First-principles data

Al₃PSe₃ (Pm) by r²SCAN -> volume 23.5 Å³/atom
LiBaSeF (P4/nmm) by r2SCAN+rVV10 -> volume 21.2 Å³/atom